Computed values

The (100) surface of Pt4Cu5Ge (P-1) (8.5 Å film) was studied in r²SCAN, where its mean nearest-neighbour distance equals 2.488 Å, its vertical distance between the film's topmost and bottommost nuclei equals 7.613 Å and its min. internuclear distance equals 2.395 Å.
Within r²SCAN, a (110)-oriented surface of V3Al (#225) (8.5 Å thick) is found to have a mean nearest-neighbour distance of 2.506 Å, a vertical distance between the film's topmost and bottommost nuclei of 6.662 Å and a min. internuclear distance of 2.409 Å.
A (010)-oriented surface of baddeleyite-type titanium dioxide (9.7 Å thick) was studied in GGA-PBEsol, where its mean nearest-neighbour distance equals 1.880 Å, its vertical distance between the film's topmost and bottommost nuclei equals 8.684 Å and its min. internuclear distance equals 1.769 Å.
A (311)-oriented surface of L12 VIr3 (5.7 Å thick) was studied in r²SCAN, where its mean nearest-neighbour distance equals 2.548 Å, its vertical distance between the film's topmost and bottommost nuclei equals 4.362 Å and its min. internuclear distance equals 2.457 Å.
A (101)-oriented surface of ScZrTe (#129) (10.9 Å thick) was studied in r²SCAN, where its mean nearest-neighbour distance equals 2.912 Å, its vertical distance between the film's topmost and bottommost nuclei equals 9.530 Å and its min. internuclear distance equals 2.833 Å.
A (010)-oriented surface of Y3BiTe2 (#12) (13.0 Å thick) was studied in r²SCAN, where its mean nearest-neighbour distance equals 3.070 Å, its vertical distance between the film's topmost and bottommost nuclei equals 11.29 Å and its min. internuclear distance equals 2.986 Å.
Within GGA-PBEsol, a (100)-oriented surface of BaSrBiF2 (#107) (8.2 Å thick) is found to have a mean nearest-neighbour distance of 2.580 Å, a vertical distance between the film's topmost and bottommost nuclei of 6.410 Å and a min. internuclear distance of 2.325 Å.
The (100) surface of RbLiBr2 (Immm) (6.4 Å film) was studied in HSE, where its mean nearest-neighbour distance equals 2.674 Å, its vertical distance between the film's topmost and bottommost nuclei equals 4.282 Å and its min. internuclear distance equals 2.383 Å.